r²SCAN+rVV10 on rev-vdW-DF2 geometries run on clean Al(111) single-crystal surface, ordered monolayer of the alcohol C8H18O (R-OH → RO* + ½ H2, R = octyl), 4.15 molecules per nm², 2 per cell (remark: this kind of calculation missed its lab check; such changes were mostly too negative; a thicker slab binds a little more weakly) finished: work-function modification Δϕ due to the coating = -1.59 eV
optB88-vdW on rev-vdW-DF2 geometries run on bare hexagonal La2O3(0001), ordered monolayer of the thiol C6H6S (R-SH → RS* + H*, R = phenyl, H* on a surface anion), 4.99 molecules per nm², 2 per cell (remark: this kind of calculation missed its lab check; such changes were mostly too negative; includes a rearrangement of the surface) finished: coating-induced work function change Δφ from the vacuum level shift under flat-band conditions = 0.11 eV
rev-vdW-DF2 run on bare RuAl(110), ordered monolayer of the amine C18H39N (R-NH2 → RNH2*, R = octadecyl), 5.32 molecules per nm², 2 per cell (remark: this kind of calculation missed its lab check; r2SCAN+rVV10's magnetism here may be an artefact; such changes were mostly too negative; its size may be too small, as electrons may leak into the layer) finished: work-function modification Δϕ due to the coating = -3.20 eV
rev-vdW-DF2 run on bare AlN(10-10) surface, ordered monolayer of the sulfonic acid C6H6O3S (R-SO3H → RSO3* + H*, R = phenyl, H* on a surface anion), 2.59 molecules per nm², 2 per cell (remark: this kind of calculation missed its lab check; such changes were mostly too negative) finished: coating-induced work function change Δφ from the vacuum level shift under flat-band conditions = -0.96 eV
optB88-vdW on rev-vdW-DF2 geometries run on bare α-Al2O3(0001) slab, ordered monolayer of the carboxylic acid C8H8O2 (R-COOH → RCOO* + H*, R = benzyl, H* on a surface anion), 2.56 molecules per nm², 1 per cell (remark: this kind of calculation missed its lab check; such changes were mostly too negative) finished: coating-induced work function change Δφ from the vacuum level shift under flat-band conditions = -1.44 eV
BEEF-vdW on rev-vdW-DF2 geometries run on 4H-SiC(0001):OH, with a 1:1 ratio of OH to top-layer Si atoms, ordered monolayer of the silanetriol C7H10O3Si (O-H* + R-Si(OH)3 → O-Si(OH)2R* + H2O, R = benzyl), 4.07 molecules per nm², 2 per cell (remark: this kind of calculation missed its lab check; on the hexagonally stacked one of this polytype's two terraces; such changes were mostly too negative; the silanes aren't cross-linked; the uncoated slab has two close forms, which differ in work function) finished: coating-induced work function change Δφ from the vacuum level shift under flat-band conditions = 1.05 eV
optB88-vdW on rev-vdW-DF2 geometries run on bare WC(0001), ending in W, ordered monolayer of the phosphonic acid C10H6F17O3P (R-PO(OH)2 → RPO3H* + ½ H2, R = 1H,1H,2H,2H-perfluorodecyl), 2.73 molecules per nm², 1 per cell (remark: this kind of calculation missed its lab check; such changes were mostly too negative; noisy by about 0.05 eV) finished: work-function modification Δϕ due to the coating = -0.54 eV
BEEF-vdW on rev-vdW-DF2 geometries run on clean Ni(111) single-crystal surface, ordered monolayer of the phosphonic acid C7H9O3P (R-PO(OH)2 → RPO3H* + ½ H2, R = benzyl), 4.81 molecules per nm², 2 per cell (remark: this kind of calculation missed its lab check; such changes were mostly too negative) finished: work-function modification Δϕ due to the coating = -0.90 eV
rev-vdW-DF2 run on clean Rh(111) single-crystal surface, ordered monolayer of the carboxylic acid C11H5F17O2 (R-COOH → RCOO* + ½ H2, R = 1H,1H,2H,2H-perfluorodecyl), 2.3 molecules per nm², 1 per cell (remark: this kind of calculation missed its lab check; such changes were mostly too negative) finished: work-function modification Δϕ due to the coating = -0.64 eV
r²SCAN+rVV10 on rev-vdW-DF2 geometries run on clean Nb(110) single-crystal surface, ordered monolayer of the amine C8H19N (R-NH2 → RNH2*, R = octyl), 4.34 molecules per nm², 1 per cell (remark: this kind of calculation missed its lab check; such changes were mostly too negative) finished: work-function modification Δϕ due to the coating = -2.78 eV
optB88-vdW on rev-vdW-DF2 geometries run on clean Re(0001) single-crystal surface, ordered monolayer of the amine C8H19N (R-NH2 → RNH2*, R = octyl), 5.08 molecules per nm², 1 per cell (remark: this kind of calculation missed its lab check; such changes were mostly too negative; noisy by about 0.05 eV) finished: work-function modification Δϕ due to the coating = -3.07 eV
optB88-vdW on rev-vdW-DF2 geometries run on adsorbate-free monoclinic WO3(001) surface, ordered monolayer of the carboxylic acid C12H22O2 (R-COOH → RCOO* + H*, R = undec-10-enyl, H* on a surface anion), 3.69 molecules per nm², 2 per cell (remark: this kind of calculation missed its lab check; such changes were mostly too negative; protons moved, so the layer isn't quite the equation's product) finished: coating-induced work function change Δφ from the vacuum level shift under flat-band conditions = -1.54 eV
r²SCAN+rVV10 on rev-vdW-DF2 geometries run on bare MgO(100), ordered monolayer of the thiol C8H18S (R-SH → RS* + H*, R = octyl, H* on a surface anion), 3.25 molecules per nm², 2 per cell (remark: this kind of calculation missed its lab check; such changes were mostly too negative; protons moved, so the layer isn't quite the equation's product) finished: coating-induced work function change Δφ from the vacuum level shift under flat-band conditions = 0.92 eV
rev-vdW-DF2 run on clean Ru(0001) single-crystal surface, ordered monolayer of the phosphonic acid C18H39O3P (R-PO(OH)2 → RPO3H* + ½ H2, R = octadecyl), 3.97 molecules per nm², 1 per cell (remark: this kind of calculation missed its lab check; such changes were mostly too negative) finished: work-function modification Δϕ due to the coating = -2.56 eV
optB88-vdW on rev-vdW-DF2 geometries run on bare GaN(10-10), ordered monolayer of the amine C8H19N (R-NH2 → RNH2*, R = octyl), 2.43 molecules per nm², 2 per cell (remark: this kind of calculation missed its lab check; such changes were mostly too negative; protons moved, so the layer isn't quite the equation's product) finished: coating-induced work function change Δφ from the vacuum level shift under flat-band conditions = -0.87 eV
optB88-vdW on rev-vdW-DF2 geometries run on bare TiN(100) surface, ordered monolayer of the alkyne C20H38 (R-C≡CH → RCC* + ½ H2, R = octadecyl), 3.2 molecules per nm², 2 per cell (remark: this kind of calculation missed its lab check; such changes were mostly too negative; noisy by about 0.05 eV) finished: work-function modification Δϕ due to the coating = 0.76 eV
BEEF-vdW on rev-vdW-DF2 geometries run on uncoated rutile-phase TiO2(110), ordered monolayer of the thiol C12H23F3S (R-SH → RS* + H*, R = 12,12,12-trifluorododecyl, H* on a surface anion), 2.61 molecules per nm², 1 per cell (remark: this kind of calculation missed its lab check; sensitive to the slab's thickness; such changes were mostly too negative) finished: coating-induced work function change Δφ from the vacuum level shift under flat-band conditions = -0.27 eV
optB88-vdW on rev-vdW-DF2 geometries run on bare TiC(100) surface, ordered monolayer of the amine C4H11N (R-NH2 → RNH2*, R = butyl), 4.29 molecules per nm², 2 per cell (remark: this kind of calculation missed its lab check; such changes were mostly too negative; noisy by about 0.05 eV) finished: work-function modification Δϕ due to the coating = -2.21 eV
rev-vdW-DF2 run on bare Cu(100), ordered monolayer of the carboxylic acid C12H25NO2 (R-COOH → RCOO* + ½ H2, R = 11-aminoundecyl), 3.94 molecules per nm², 1 per cell (remark: this kind of calculation missed its lab check; such changes were mostly too negative) finished: work-function modification Δϕ due to the coating = -0.55 eV
rev-vdW-DF2 run on clean Pt(111) single-crystal surface, ordered monolayer of the thiol C10H5F17S (R-SH → RS* + ½ H2, R = 1H,1H,2H,2H-perfluorodecyl), 3.75 molecules per nm², 1 per cell (remark: this kind of calculation missed its lab check; such changes were mostly too negative) finished: work-function modification Δϕ due to the coating = -0.47 eV
BEEF-vdW on rev-vdW-DF2 geometries run on α-SiO2(0001) (quartz) bearing 9.7 geminal Si-OH groups per nm², ordered monolayer of the silanetriol C7H10O3Si (O-H* + R-Si(OH)3 → O-Si(OH)2R* + H2O, R = benzyl), 4.87 molecules per nm², 2 per cell (remark: this kind of calculation missed its lab check; such changes were mostly too negative; the silanes aren't cross-linked; includes a rearrangement of the surface) finished: coating-induced work function change Δφ from the vacuum level shift under flat-band conditions = -0.40 eV
optB88-vdW on rev-vdW-DF2 geometries run on bare CoSi2(111), ending in a Si-Co-Si trilayer, ordered monolayer of the amine C18H39N (R-NH2 → RNH2*, R = octadecyl), 4.1 molecules per nm², 2 per cell (remark: this kind of calculation missed its lab check; such changes were mostly too negative; noisy by about 0.05 eV; not every molecule is bonded to the surface) finished: work-function modification Δϕ due to the coating = -2.42 eV
r²SCAN+rVV10 on rev-vdW-DF2 geometries run on pristine (10-10) surface of wurtzite ZnO, ordered monolayer of C6H6O (R-OH → RO* + H*, R = phenyl, H* on a surface anion), 2.98 molecules per nm², 1 per cell (remark: this kind of calculation missed its lab check; such changes were mostly too negative) finished: coating-induced work function change Δφ from the vacuum level shift under flat-band conditions = -0.58 eV
optB88-vdW on rev-vdW-DF2 geometries run on clean Pd(111) single-crystal surface, ordered monolayer of the phosphonic acid C6H7O3P (R-PO(OH)2 → RPO3H* + ½ H2, R = phenyl), 3.81 molecules per nm², 2 per cell (remark: this kind of calculation missed its lab check; r2SCAN+rVV10's magnetism here may be an artefact; such changes were mostly too negative; noisy by about 0.05 eV) finished: work-function modification Δϕ due to the coating = -1.31 eV